Crystal & Space group & Functional & ΔEf [eV per atom] \\
\hline
cubic ScTe2 & Pa-3 & r2SCAN+rVV10 & -1.01 \\
MoTe & P213 & r2SCANh & 0.33 \\